First-principles data

- Cd3SSe2 [Cm], neutral Cd vacancy (site 6 of 6), 36-atom cell, from the pure elements: MACE-MPA-0+D3(BJ) (machine-learned potential) formation energy 2.26 eV
- tetragonal SrTiO3 [I4/mcm], neutral O vacancy (6-fold site), 40-atom cell, from the pure elements: SevenNet-l3i5+D3(BJ) (machine-learned potential) formation energy 5.14 eV
- GaAl2PAs2 [P3m1], neutral Cu interstitial, 24-atom cell, from the pure elements: rev-vdW-DF2 (remark: doubtful: it includes the strain energy of another functional's geometry) formation energy 1.91 eV
- K4Li2AsP [Amm2, no. 38], neutral vacant potassium site (site 2 of 2), biaxially strained by -3% in the (001) plane (ordered-cell indices), supercell of 32 atoms, chemical potentials of the pure elements: PET-OMat-S (machine-learned potential) formation energy 0.73 eV